The reaction H2O(g) + H* → OH* + H2(g) (exchange with a surface group; the molecule's H atom bonds to the surface group's H atom, and the rest of the molecule stays on the surface) at a surface Ga atom on otherwise clean (10-10)-oriented GaN surface (1.32 nm² cell) was studied in rev-vdW-DF2//r2SCAN+rVV10 (remark: not checked against measurements), where its reaction energy after desorption of the gaseous product, relative to the separated reactants equals -0.52 eV.

The reaction Si-O + H2S → Si-SH + H-O of one molecule with one Si-O bond in amorphous La2Si2O7 network (at one 1.66 Å bond picked as typical, with the attacked Si bonded to 4 O, and the leaving O to 2 Si at an angle of 118° to the bond) was studied in r2SCAN+rVV10 (remark: this method missed its lab check on reaction energies; a learned potential made the glass; other bonds change too; the search is unsure in glasses with a metal), where its energy of reaction from the separated gas molecule and glass, negative when energetically favored equals 1.72 eV.

The reaction O-SiH2(NEt2)* + OH → O-SiH(NEt2)(OH)* + H (ligand's substitution by a radical; following O-H* + SiH2(NEt2)2 → O-SiH2(NEt2)* + HNEt2; the grafted Si is bonded to one O of the surface) on OH-terminated α-cristobalite SiO2(101), 4.9 single SiOH/nm² (1.63 nm² cell) was studied in r2SCAN+rVV10 (remark: not checked against measurements), where its reaction energy after desorption of the gaseous product, relative to the separated reactants equals -1.84 eV and its reaction energy from separated reactants to adsorbed products, before desorption equals -1.70 eV.

Within r2SCAN+rVV10//rev-vdW-DF2, the elementary step SiHF3* → SiF3* + H* on the Si-terminated (210) surface of HfSi (cell with b < c < a) (remark: not checked against measurements) is found to have a reaction energy with each species adsorbed separately of 0.07 eV.